First-principles data

With r2SCAN+rVV10, we obtain for an inhibitor layer of (diethylamino)trimethylsilane (bound by SiMe3(NEt2) → SiC7H18N* + ½ H2) on bare Ru(0001) (1.57 nm² cell) (remark: this method missed its lab check on layers' densities and losses; a molecule has in effect broken) a reaction energy per newly adsorbed molecule as the surface density rises from 0 to 0.6 molecules/nm² of -1.92 eV and a reaction energy per newly adsorbed molecule as the surface density rises from 0.6 to 1.3 molecules/nm² of -0.76 eV. Calculations on an ordered monolayer of the thiol C2H6S (R-SH → RS* + H*, R = ethyl, H* on a surface anion) on bare (-111) surface of the monoclinic polymorph of HfO2 with optB88-vdW on rev-vdW-DF2 geometries (remark: not checked against measurements; a small difference, which magnifies errors; at one density or more, protons moved, so the layer isn't quite the equation's product) yield a ΔE per added molecule (2.29 → 4.58 molecules/nm², ΔE < 0 favorable) of -1.1 eV. With r2SCAN+rVV10, we obtain for an inhibitor layer of CF3C2H4SH (bound by CF3C2H4SH + OH* → C3H4SF3* + H2O) on amorphous Al2O3 surface with an OH density of 7.2 nm⁻² (1.11 nm² periodic slab model) (remark: this method missed its lab check on layers' densities and losses; one patch of a glass that a learned potential made; the full layer is unfavourable at 200 °C and 100 Pa; the slab has a lower form) a reaction energy per newly adsorbed molecule as the surface density rises from 1.8 to 2.7 molecules/nm² of 0.21 eV and a reaction energy per newly adsorbed molecule as the surface density rises from 2.7 to 3.6 molecules/nm² of 0.49 eV. Calculations on an inhibitor layer of octylphosphonic acid (bound by OctPO3H2 → PC8H18O3* + ½ H2) on clean W(110) surface (1.48 nm² periodic slab model) with r2SCAN+rVV10 (remark: this method missed its lab check on layers' densities and losses) yield a reaction energy per newly adsorbed molecule as the surface density rises from 4 to 4.7 molecules/nm² of -2.69 eV. Calculations on an inhibitor layer of octylphosphonic acid (bound by OctPO3H2 + OH* → PC8H18O3* + H2O) on amorphous SiO2 surface with an OH density of 4.1 nm⁻² (1.45 nm² periodic slab model) with r2SCAN+rVV10 (remark: this method missed its lab check on layers' densities and losses; one patch of a glass that a learned potential made; the slab has a lower form) yield a reaction energy per newly adsorbed molecule as the surface density rises from 0 to 0.7 molecules/nm² of -1.18 eV, a reaction energy per newly adsorbed molecule as the surface density rises from 0.7 to 1.4 molecules/nm² of -1.00 eV, a reaction energy per newly adsorbed molecule as the surface density rises from 1.4 to 2.1 molecules/nm² of -0.71 eV, a reaction energy per newly adsorbed molecule as the surface density rises from 2.1 to 2.8 molecules/nm² of -0.90 eV, a reaction energy per newly adsorbed molecule as the surface density rises from 2.8 to 3.4 molecules/nm² of -0.40 eV and a reaction energy per newly adsorbed molecule as the surface density rises from 3.4 to 4.1 molecules/nm² of -0.85 eV. With rev-vdW-DF2, we obtain for an ordered monolayer of the sulfonic acid C18H38O3S (R-SO3H → RSO3* + ½ H2, R = octadecyl) on bare Mo(110) surface (remark: not checked against measurements; a small difference, which magnifies errors) a ΔE per added molecule (3.58 → 4.09 molecules/nm², ΔE < 0 favorable) of -3.8 eV and a ΔE per added molecule (4.09 → 4.77 molecules/nm², ΔE < 0 favorable) of -4.4 eV. Calculations on an inhibitor layer of 1,2,4-triazole (bound by triazole → C2H2N3* + ½ H2) on clean Cu(111) surface (1.48 nm² periodic slab model) with rev-vdW-DF2//r2SCAN+rVV10 (remark: r2SCAN+rVV10 missed its lab check on layers' densities and losses) yield a reaction energy per newly adsorbed molecule as the surface density rises from 0 to 0.7 molecules/nm² of -0.66 eV, a reaction energy per newly adsorbed molecule as the surface density rises from 0.7 to 1.3 molecules/nm² of -0.71 eV, a reaction energy per newly adsorbed molecule as the surface density rises from 1.3 to 2 molecules/nm² of -0.71 eV, a reaction energy per newly adsorbed molecule as the surface density rises from 2 to 2.7 molecules/nm² of -0.71 eV, a reaction energy per newly adsorbed molecule as the surface density rises from 2.7 to 3.4 molecules/nm² of -0.71 eV and a reaction energy per newly adsorbed molecule as the surface density rises from 3.4 to 4 molecules/nm² of -0.75 eV.